DFT results

With r2SCAN+rVV10, we obtain for amorphous Si91B9 oxynitride with 55% N (remark: a learned potential made the glass) a density of 2.706 g/cm3, a Young modulus of 164.010 GPa, a ⟨CN_cation⟩ of 3.924, a mean bond length of 1.683 angstrom and an E_form of -1.769 eV atom⁻¹.